Li2N3Br (P4/mbm) by r2SCAN (remark: doubtful) => orientationally averaged effective hole mass (harmonic average) 0.950 mₑ
AuKBaF6 (C2) by r²SCAN-L (remark: doubtful) => orientationally averaged effective hole mass (harmonic average) 5.087 mₑ
Mg2Si2P3Bi (C2) by PBEsol => orientationally averaged effective hole mass (harmonic average) 0.249 mₑ, G_VRH 24.77 GPa, Hill-averaged Young's modulus 65.36 GPa, Poisson's ratio (Voigt–Reuss–Hill average) 0.320, longitudinal sound velocity v_l (polycrystalline) 5.045 km s⁻¹
CdAu2SiSe2Te2 (Fmm2) by HSE06 (remark: doubtful) => orientationally averaged effective hole mass (harmonic average) 0.114 mₑ
ordered ZnSe0.75Te0.25 (I-42m) by LDA => orientationally averaged effective hole mass (harmonic average) 0.189 mₑ
ordered AlP0.25As0.5Sb0.25 (Pmm2) by MS1 => orientationally averaged effective hole mass (harmonic average) 0.367 mₑ
Pb2SeBr2 (R-3m) by GLLB-SC => orientationally averaged effective hole mass (harmonic average) 0.573 mₑ
KB2AsO6 (R-3) by r²SCAN+D3(BJ) (remark: doubtful) => orientationally averaged effective hole mass (harmonic average) 2.933 mₑ
Pt3S4Se2 (P3m1) by r2SCAN => orientationally averaged effective hole mass (harmonic average) 1.027 mₑ
MgBaSrPAs (Cmc21) by r2SCAN => orientationally averaged effective hole mass (harmonic average) 0.517 mₑ, maximum zone-centre phonon frequency ω_max of the modelled cell 289.7 cm^-1
AuCuK2O4 (Amm2) by PBEsol (remark: doubtful) => orientationally averaged effective hole mass (harmonic average) 2.314 mₑ
RbBeSb (P-6m2) by r2SCAN => orientationally averaged effective hole mass (harmonic average) 0.299 mₑ